When Mg replacing Al complexed with Ga replacing Al (Mg$_{Al}$–Ga$_{Al}$) in theta-Al$_{2}$O$_{3}$ (charge +1, spin 1, on the Al site with 4 O at a mean 1.77 Å and the Al site with 6 O at a mean 1.93 Å, about C1 symmetry, nucleus: O with 3 Al at 1.77 to 1.87 Å, 2.63 Å from the atom with the most spin) is calculated with DD-PBE0 on HSE06 geometries, the isotropic ¹⁷O hyperfine coupling a is -5.37 MHz, the axial ¹⁷O hyperfine coupling b (A∥ = a + 2b) is -4.14 MHz, the quadrupole coupling eQVzz/h of ¹⁷O is 4.03 MHz and the net spin on the atom (in its Voronoi cell) is 0.044 electrons.